Formula  Space group  Functional  Result  lab value
TiVO4  C2/m  r²SCAN  theoretical density 3.86 g/cc; energy above the lowest-energy combination of other phases 11 meV/atom; E_coh 6.42 eV atom⁻¹  -
RaLa2SnOS  P4/nmm  r2SCAN+rVV10  theoretical density 6.28 g/cc; energy above the lowest-energy combination of other phases 28 meV/atom; E_coh 5.43 eV atom⁻¹; total DOS at the Fermi energy 0.16 per eV per atom  -
chalcopyrite-type ZnSiP2  -  r²SCAN  theoretical density 3.41 g/cc; energy above the lowest-energy combination of other phases -156 meV/atom; E_coh 3.63 eV atom⁻¹  density = 3.39 g/cm³ (X-ray)
Mn2C  Pnnm  r²SCAN  theoretical density 6.39 g/cc; energy above the lowest-energy combination of other phases -14 meV/atom; E_coh 4.77 eV atom⁻¹; total DOS at the Fermi energy 0.45 per eV per atom  -
Pb7Bi3Te8  P-3m1  r²SCAN  theoretical density 8.23 g/cc; energy above the lowest-energy combination of other phases 48 meV/atom; E_coh 2.85 eV atom⁻¹; total DOS at the Fermi energy 0.35 per eV per atom  -
Sb4TeSe5  Cm  r2SCAN+rVV10  theoretical density 5.80 g/cc; energy above the lowest-energy combination of other phases 17 meV/atom; E_coh 2.95 eV atom⁻¹  -
Zr16Al4C13S7  P3m1  r²SCAN  theoretical density 5.46 g/cc; energy above the lowest-energy combination of other phases 72 meV/atom; E_coh 6.79 eV atom⁻¹; total DOS at the Fermi energy 0.14 per eV per atom  -
Ni4Ga3Al  Im-3m  PBEsol  theoretical density 8.27 g/cc; total DOS at the Fermi energy 0.42 per eV per atom  -